Simulation summary

β-Ga2O3 (C2/m), Nb on Ga's site, octahedral Ga site, charge +2 / r2SCAN / on-site force constant of Nb (softest direction) 24.5 eV/Å² / on-site force constant of Nb (intermediate direction) 28.6 eV/Å² / on-site force constant of Nb (stiffest direction) 34.9 eV/Å²
solid Cu(C7H11N2)2 (C7H11N2 has SMILES CC([NH-])=CC1=NCCC1), P1̄ molecular crystal with 2 formula units in the primitive unit cell / r²SCAN+rVV10//rev-vdW-DF2 (remark: the same calculation in rev-vdW-DF2 missed its lab check on differences between like compounds) / static sublimation energy (no vibrations) 153.0 kJ/mol / sublimation enthalpy at 298 K 146.7 kJ/mol
bare NiAl(110) surface, Cl atom (bonded to W, and to Al of the surface; one of 4 alike) of intact adsorbed WCl5, 1.08 nm⁻² coverage / PBEsol ΔSCF on r²SCAN+rVV10 geometries (remark: its lab check passed, but had no case like this) / core-level Cl 2p3/2 binding energy (from the Fermi level, calibrated to one measured line) 198.65 eV
a-Al₂O₃ with OH coverage of 7.2 nm⁻², N atom (in a molecule with no bond to the surface; bonded to H and 2 C; donating an H bond to O) of intact adsorbed pyrrole, 0.90 nm⁻² coverage / r²SCAN ΔSCF on r²SCAN+rVV10 geometries (remark: one small patch, and a learned potential made the glass; the surface is metastable, as it has a lower form; a bond of the surface opens) / core-level N 1s binding energy (from the vacuum level of the adsorbate-free surface, calibrated to one measured line) 404.81 eV
ZnMe2 adsorbed on bare anatase TiO2(101), molecular adsorbate, areal density 0.86 nm⁻² / r²SCAN+rVV10 / deformation energy of the surface 0.12 eV / deformation energy of the adsorbate 0.15 eV / interaction energy of the deformed adsorbate and surface -1.11 eV / nonlocal dispersion term of the adsorption energy -0.35 eV
α-cristobalite SiO₂(101) slab bearing 4.9 single silanols (≡Si-OH) per square nanometer of surface, band of the Hf-O stretch of OH bonded to Hf (one mode per cell) at the reacting site before the step Hf-O-H* + SiH3(NiPr2) → Hf-O-SiH3* + HNiPr2 (earlier: HfCl4 binds at O-H and loses Cl as HCl, then H2O replaces the grafted group's Cl with OH, releasing HCl (three times)), A_cell = 1.6 nm² / r²SCAN+rVV10 (remark: not checked against measurements; less sure, as it couples to atoms that were held) / infrared intensity (per cell, field normal to the surface) 100 km/mol
amorphous InGaZnO₄ slab with 15.5 H adatoms per nm² on its originally bare surface, A = 1.16 nm² per surface cell / r²SCAN+rVV10 (remark: a rebuilt layer, which a real surface needn't reach; electrons probably enter the slab's conduction band, so it's sensitive to the cell and method; one patch of a glass that a learned potential made) / mean Bader charge before the modification (surface O bonded to 1 H of the added atoms) -1.27 e / mean Bader charge after the modification (surface O bonded to 1 H of the added atoms) -1.29 e / mean length of the intact back bonds to Ga, In, Zn before the modification (surface O bonded to 1 H of the added atoms) 1.940 Å / mean length of the intact back bonds to Ga, In, Zn after the modification (surface O bonded to 1 H of the added atoms) 2.043 Å
P42/nmc-phase HfO₂ whose cation sites are 12.5% Sc and whose anion sites are 6.25% F, fully relaxed Hf₂₈Sc₄O₆₀F₄ supercell, one special quasi-random structure / r²SCAN+rVV10 (remark: the tetragonal cell is distorted, and is tetragonal only on average) / mean Born effective charge of Sc 3.83 e / mean Born effective charge of Hf 5.17 e / mean Born effective charge of O -2.56 e / mean Born effective charge of F -1.55 e
TiO₂ (rutile), (110) film strained 25% of the way to the lattice of SnO2, space group Imma / r²SCAN+rVV10 (remark: not checked against measurements; its symmetry isn't settled) / share of O in the valence band edge 0.98 / share of Ti in the conduction band edge 0.97
neutral Ne atom interacting with a neutral Si atom in vacuum, lowest electronic state found, classical scattering, repulsive part of the potential, vs. center-of-mass energy / scalar-relativistic Hartree-Fock (remark: not checked against measurements) / momentum-transfer cross section (at 100 eV) 2.20 Å² / momentum-transfer cross section (at 300 eV) 1.28 Å² / momentum-transfer cross section (at 1000 eV) 0.521 Å² / momentum-transfer cross section (at 3000 eV) 0.207 Å²
electron-impact ion-pair formation from gas-phase TiF(OH) giving Ti(OH)⁺ and F⁻ / PBE0-D3(BJ)//ωB97X-D3(BJ) (remark: not checked against measurements; an electronic state is unsure) / thermochemical threshold energy at 0 K 9.65 eV
CHCHCHCHCCC* dissociation to CCHCHCHCCC* + H* at the (110) surface of molybdenum / r²SCAN+rVV10//rev-vdW-DF2 (remark: not checked against measurements) / reaction energy (each species adsorbed separately) -0.51 eV
otherwise H-covered Si(001)-2×1, reaction GeH3* → GeH* + H2(g) (elimination from an adsorbed fragment; the group's H leaves with one of its own H atoms) at the two atoms of one dimer (Ge-GeH3 and Ge-H), 2.36 nm² cell / rev-vdW-DF2//r²SCAN+rVV10 (remark: not checked against measurements) / reaction energy (to the separated products) 1.10 eV / reaction energy (to the adsorbed products, before desorption) 1.14 eV / desorption energy of the gaseous product -0.04 eV
gas-phase reaction V(NEt2)4 + NH3 → V(NH2)(NEt2)3 + HNEt2 / ωB97M-V//PBE0-D3(BJ) (remark: not checked against measurements) / reaction enthalpy at 298 K 11.4 kJ/mol / Gibbs energy of reaction at 298 K and 1 bar -2 kJ/mol / Gibbs energy of reaction at 500 K and 1 bar -13 kJ/mol / Gibbs energy of reaction at 700 K and 1 bar -24 kJ/mol
monoclinic hafnium dioxide, Hf-site B, charge -1, atom: O with 1 B at 1.36 Å and 2 Hf at 2.15 to 2.23 Å, 1.4 Å from the defect / r2SCAN / Bader charge of O (ground state) -1.50 e / change in the Bader charge of O (from the perfect crystal) -0.21 e
amorphous multicomponent oxide with In, Ga and Zn cations in a mole ratio of 1:1:2, O atom (bonded to 1 In, 1 Ga and 1 Zn; 3.31 Å from the defect) at interstitial H (charge -1; as H on metal; nearest metals Zn at 1.8 Å, In at 1.9 Å, Zn at 2.9 Å, Ga at 3.0 Å and Zn at 3.2 Å) / HSE06 on r²SCAN geometries (remark: such values missed their lab check; a learned potential made the glass; usually not the lowest form at this charge) / quadrupole coupling C_Q of ¹⁷O 4.95 MHz
neutral Ni atom interacting with a neutral Pd atom in vacuum, lowest unrestricted SCF solution located / scalar-relativistic CCSD(T) (remark: unlike r2SCAN's) / net number of unpaired spins (1.5 Å apart) 0.00
MoCl₅* + H* → MoCl₄* + HCl* on the Mo/N-terminated β-Mo₂N(001) surface / rev-vdW-DF2 (remark: this method puts whole depositions too far uphill) / reaction energy (each species adsorbed separately) 1.10 eV
gaseous OsS3, name: osmium trisulfide / r²SCAN-D4//ωB97X-D3(BJ) (remark: not checked against measurements) / vertical ionization energy 9.48 eV / adiabatic ionization energy 9.20 eV / vertical electron affinity 2.48 eV / adiabatic electron affinity 2.67 eV / anion vertical detachment energy 2.70 eV
(Sr, Mo)-codoped t-ZrO₂ (P42/nmc) with dopants on 3.12% and 3.12% of cation sites, respectively, fully relaxed Zr₃₀SrMoO₆₄ supercell, one special quasi-random structure / HSE06 (remark: the same calculation in r2SCAN+rVV10 missed its lab check) / mean static permittivity (at fixed strain) 43.5 / lowest principal static permittivity (at fixed strain) 20.7 / middle principal static permittivity (at fixed strain) 50.9 / highest principal static permittivity (at fixed strain) 58.8
bare Ru(0001) slab, reaction TiCl4 → TiCl3* + Cl* at a full inhibitor layer of bis(dimethylamino)dimethylsilane (bound by SiMe2(NMe2)2 → SiC6H17N2* + ½ H2; 1.9 per nm²), less one molecule per cell,, slab cell with a surface area of 1.57 nm² / rev-vdW-DF2//r²SCAN+rVV10 (remark: not checked against measurements) / transition-state energy (relative to the separated reactants) -2.84 eV / activation barrier (from the adsorbed state) 0.13 eV / shift of the transition-state energy by the inhibitor (inhibited less uninhibited surface, each at its best site) -0.07 eV / reaction energy (from the separated reactants to the adsorbed products) -3.09 eV
Si(100)-(2×1), with one Cl on each dimer atom, etch step (*Ge)2SiCl2 + Cl2(g) → (*Ge)SiCl3 + *GeCl (Cl2 breaking the Si-Ge back bond; once the site has reacted with 1 Cl2; Ge in place of three of the site's Si neighbours), 1.18 nm² cell / ωB97M-V//r²SCAN+rVV10 (remark: not checked against measurements; includes the strain of a crowded layer) / adsorption energy before reaction (negative if bound) -0.22 eV / reaction energy (from the separated reactants to the product) -2.60 eV
interstitially O-doped Σ3 (111)[11̄0] symmetric tilt GB in bcc W, oxygen at an areal density of one atom per 0.17 nm² of interface, tensile loading normal to the interface at 0 K, no transverse strain allowed, 30-site bicrystal with a minimum width of 4.5 Å and interfaces 14 Å apart / PBEsol (remark: not checked against measurements) / change in the ideal tensile strength from the clean boundary's -51.7 %
Al-doped 4H-SiC (P6₃mc, 1.56% of Si sites substituted, 7.6×10²⁰ cm⁻³), neutral dopant in a periodic supercell, hexagonal site with 4 C neighbors, undoped r2SCAN lattice parameters, 3m site symmetry, without SOC / HSE06 on r²SCAN geometries (remark: not checked against measurements; another form is close in energy, and other methods may prefer it) / dopant scattering potential for holes (rms matrix element times cell volume, between states 0.59 Å⁻¹ apart and 0.14 eV from the band edge) 92 eV Å³
bare TiN(100) surface, reaction [C2F3O2]* + Ru(tmm)(CO)3 → [C2F3O2]Ru(tmm)(CO)2* + CO (Ru(tmm)(CO)3 = tricarbonyl(trimethylenemethane)ruthenium) at a full inhibitor layer of CF3COOH (bound by CF3COOH → C2O2F3* + ½ H2; 5.6 per nm²), less one molecule per cell,, slab cell with a surface area of 1.78 nm² / rev-vdW-DF2//r²SCAN+rVV10 (remark: not checked against measurements; from a constrained structure, not a true saddle; its electronic state is in doubt) / activation barrier (from the adsorbed state) 5.57 eV
an isolated pair of neutral Sc and Xe atoms, lowest electronic state found, relative to the separate atoms / scalar-relativistic Hartree-Fock (remark: not checked against measurements) / interaction energy (2 Å apart) 8.173 eV / interaction energy (2.2 Å apart) 4.596 eV / interaction energy (2.4 Å apart) 2.688 eV / interaction energy (2.6 Å apart) 1.656 eV / interaction energy (2.8 Å apart) 1.090 eV / interaction energy (3 Å apart) 0.759 eV
the reaction CF3C(O)2CHC(CF3)O* → hfac* + O* on Cu(111), hfac: hexafluoroacetylacetonate / harmonic transition-state theory on RPBE//rev-vdW-DF2 / log10 of the forward rate constant in s⁻¹ (200 °C) 10.7 / log10 of the forward rate constant in s⁻¹ (300 °C) 11.2 / log10 of the forward rate constant in s⁻¹ (400 °C) 11.5 / log10 of the backward rate constant in s⁻¹ (300 °C, per site at unit coverages) 6.8
ZrO₂ in the tetragonal P42/nmc structure with Y replacing 6.25% of the cations, charge-balanced by vacancies on 1.56% of the O sites, in-plane lattice fixed to the polar phase's (111) plane at +3% biaxial strain, most stable orientation of this phase, one Zr₃₀Y₂O₆₃ special quasirandom structure / r²SCAN+rVV10 (remark: not checked against measurements; the tetragonal cell is distorted, and is tetragonal only on average) / mean optical permittivity 4.93
amorphous Si₃N₄ film surface with NH₂ and NH site densities of 4.3 and 4.3 nm⁻², respectively, reaction N-H* + AlH3(NMe3) → N-AlH2(NMe3)* + H2 (AlH3(NMe3) = trihydrido(trimethylamine)aluminium), 10 Pa gas pressure, 1.16 nm² cell / transition-state theory on HSE06-D3(BJ)//r²SCAN+rVV10 (remark: r2SCAN+rVV10 missed its lab check on sticking probabilities; its edge-sharing tetrahedra may be unusually reactive; one patch of a glass that a learned potential made; the slab has a lower form; with estimated vibrations) / log10 of the rate constant of the reaction from the adsorbed state in s⁻¹ (250 °C) 3.4
SiH₂* ⟶ SiH* + H* dissociation on the mixed Ru/Si-terminated (110) facet of RuSi (CsCl type) / rev-vdW-DF2 / Si-H distance in the transition state (breaking bond) 3.46 Å / magnitude of the transition state's imaginary frequency (rigid slab) 500 cm-1 / net Bader charge on the adsorbate in the transition state 0.27 e / zero-point correction to the forward barrier -0.10 eV
SiH₄ on unterminated 4H-SiC(112̄0), molecular adsorbate, areal density 0.93 nm⁻² / HSE06-D3//r²SCAN+rVV10 (remark: the same calculation in r2SCAN+rVV10 missed its lab check; at best metastable, as a reacted form is lower in r2SCAN+rVV10) / adsorption energy (negative if bound) -0.78 eV
gas-phase reaction Ge(iBu)Cl3 → GeCl3 + iBu / a collision-limit estimate on r²SCAN-D4//PBE0-D3(BJ) (remark: not checked against measurements) / log10 of an upper bound on the high-pressure rate constant in s⁻¹ (200 °C) -12.0 / log10 of an upper bound on the high-pressure rate constant in s⁻¹ (300 °C) -6.3 / log10 of an upper bound on the high-pressure rate constant in s⁻¹ (400 °C) -2.4